{"formula": "aqueous [Ta(C2H4O2)(OH)3(H2O)]", "case": "octahedral, singlet, ligand bound by 2 alcohol O; ligand, in any protonation state: ethylene glycol", "xc": "B3LYP-D4/C-PCM with 12 explicit outer waters", "mean bond length from Ta to the ligand's alcohol O [Å]": 2.040, "average Ta–O(hydroxide) bond length [Å]": 1.924, "average Ta–O_w bond distance [Å]": 2.267, "number of H-bonds donated by the solute to the outer waters": 5, "number of hydrogen bonds accepted from outer-sphere water molecules": 6}